Simulation summary

NbMoCo4 in P-3m1, (10-10) surface, 12.1 Å film | HSE06 (remark: doubtful) | net magnetic moment μ: 1.34 μ_B/atom
MoO₂ in Fm3̄m, (311) surface plane, 8.9-Å-thick slab | HISS | net magnetic moment μ: 0.67 μ_B/atom
IrCrTi₂ in Fm3̄m, (110) surface plane, 4.3-Å-thick slab | r2SCAN+rVV10 | net magnetic moment μ: 0.89 μ_B/atom
TiRu, (110) film, about 9 Å thick, with Fe for the outermost Ti | r2SCAN+rVV10 | net magnetic moment μ: 0.97 μ_B/atom
FeCd₄OTe₂Se₂ in C2 | HSE06 | net magnetic moment μ: 0.40 μ_B/atom
AlMn₄C₂As in P6̄m2 | PBEsol | net magnetic moment μ: 0.79 μ_B/atom
NiPt₂Co, thin film exposing the (100) face, thickness ≈ 9 Å, indexed as {110} in the underlying tetragonal cell, Ru substituted for the outermost Pt | PBEsol | net magnetic moment μ: 1.02 μ_B/atom
SnIrNp in P6̄2m, (101̄0) surface plane, 6.3-Å-thick slab | optPBE-vdW | net magnetic moment μ: 1.19 μ_B/atom
CuNi, thin film exposing the (001) face, film thickness ca. 8 Å, Miller–Bravais indices {10-11} in the hexagonal parent, Pt substitution at the outermost Cu positions | r2SCAN | net magnetic moment μ: 0.40 μ_B/atom
IrCoCuAl in F-43m | r2SCAN | net magnetic moment μ: 0.36 μ_B/atom
CoAs₂O₆ in P3̄1m | PBEsol (remark: not the ground state) | net magnetic moment μ: 0.33 μ_B/atom
NiK₂O₂ in I4/mmm, (110) surface plane, 11.1-Å-thick slab | LDA+U | net magnetic moment μ: 0.40 μ_B/atom
YIr₂O₆ in P3̄1m | HISS | net magnetic moment μ: 0.33 μ_B/atom
Fe5Ir in Cmmm, (010) surface, 17.3 Å film | v2-sregTM | net magnetic moment μ: 2.44 μ_B/atom
Ni₅Fe₄, thin film exposing the (100) face, around 11 Å thick, {110} surface in the parent cubic setting, substitutional Co on the outermost Fe sites | HSE06 | net magnetic moment μ: 1.75 μ_B/atom
Fe3Ga, (10-10) film, about 13 Å thick | r2SCAN | net magnetic moment μ: 1.92 μ_B/atom